Computed values

At the DFT (r2SCAN) level, an O vacancy with added F near the interface of amorphous HfO2 on amorphous InGa3Zn2O8 (6.3 Å into the amorphous InGa3Zn2O8 from interface 1) (remark: one site in one model; includes a wider rearrangement of the stack; not checked against measurements) shows a binding energy versus interstitial F 5.4 Å into amorphous InGa$_{3}$Zn$_{2}$O$_{8}$, positive if bound, n-type limit with E$_{F}$ at the a-InGa$_{3}$Zn$_{2}$O$_{8}$ CBM of 2.02 eV.